First-principles data

When rhombohedral ordered Ga0.5Al0.5P in R3m (at a pressure of 1.5 GPa) is calculated with PBEsol+SOC (remark: doubtful: the k-points may have missed a band edge, or a crossing of bands), the effective mass of electrons is 0.38 m0. We ran DFT-PBE on monoclinic PdAu3 in C2/m (under biaxial strain of +1.6% in the (100) plane) and found that its volume per atom is 17.5 Å^3/atom. When cubic Mo2Ni in Fm-3m is calculated with DFT (LDA) (remark: doubtful), the average Fermi velocity is 3.614 10⁵ m/s. We ran DFT-r2SCAN on Cd5S2SeTe2 in R3m (-1.5% uniaxial strain along [0001]) and found that its lowest optical-branch frequency at the BZ center (negative for an imaginary mode) is 20.71 1/cm. When hexagonal BAs in P-6m2 is calculated with GLLB-SC, the hole effective mass (harmonic mean over directions) is 0.322 m0. When orthorhombic ordered Si0.1Ge0.9 in Imm2 is calculated with SevenNet-l3i5 (machine-learned potential), the isotropic shear modulus μ (Hill approximation) is 29.53 GPa, the Young's modulus (Voigt–Reuss–Hill average) is 77.01 GPa, the Poisson's ratio ν_H in the Hill approximation is 0.304, the empirical-model Hv is 4.459 GPa, the longitudinal sound velocity v_l (polycrystalline) is 4.652 km/s and the S-wave velocity of the polycrystalline material is 2.469 km/s. When cubic IrCu3N in Pm-3m is calculated with SevenNet-0 (machine-learned potential), the ΔE_f is 0.51 eV per atom. We ran DFT-PBEsol on cubic PbTiO3 in Pm-3m (lattice fixed to that of PbZrO3) and found that its isotropic shear modulus μ (Hill approximation) is 54.60 GPa, its Young's modulus (Voigt–Reuss–Hill average) is 134.2 GPa, its elastic constant C11 is 126.6 GPa, its elastic constant C12 is 60.33 GPa and its elastic constant C44 is 76.27 GPa. When unstrained PbTiO3 (P4mm) is measured, the Young's modulus is 81 GPa (298 K). When unstrained PbTiO3 (cubic paraelectric, Pm-3m) is measured, the C11 is 234 GPa (783 K) and the C44 is 62 GPa (783 K). When BaSrTiSnO6 in Pmm2 is calculated with DFT-HSE06, the calculated minimum direct band gap is 4.957 eV. When tetragonal ordered InP0.2As0.8 in I-4 (-3% axial strain in the [100] direction) is calculated with DFT (LDA), the volume per atom is 26.6 Å^3/atom. We ran vdW-DF-C09 on Ag9Pd5 in P3m1 (on the lattice of Ag9In5) and found that its calculated band gap is 0.00 eV. When monoclinic Hf2Nb2Mo2C5 in Cm (under biaxial strain of -1.6% in the (001) plane) is calculated with DFT-r2SCAN, the volume per atom is 12.0 Å^3/atom. We ran DFT-PBEsol on CdZnIn4O8 in F-43m and found that its Poisson's ratio ν_H in the Hill approximation is 0.344, its longitudinal sound velocity v_l (polycrystalline) is 5.587 km/s, its S-wave velocity of the polycrystalline material is 2.728 km/s and its Debye temperature from elastic wave velocities is 384.4 K. When trigonal ordered Al0.5In0.5GaO3 in P-3m1 is calculated with DFT-PBEsol, the hole effective mass (harmonic mean over directions) is 1.621 m0. We ran DFT-PBE on ZrTiH2 in Pm (+1.5% biaxial strain in the (001) plane) and found that its volume per atom is 11.8 Å^3/atom. We ran DFT-PBE on calcite-type MgCO3 (under biaxial strain of +3% in the (0001) plane) and found that its lowest optical-branch frequency at the BZ center (negative for an imaginary mode) is 191.4 1/cm, its mean electronic dielectric constant ε_∞ is 2.744, its isotropically averaged refractive index n(λ → ∞) is 1.656 and its linear birefringence (e-ray index minus o-ray index) is -0.208. Experimentally, unstrained MgCO3 (magnesite, R-3c) has a refractive index of 1.65 (at 589 nm, mean of the principal indices) and a size of the birefringence of 0.202 (single crystal, at 589 nm).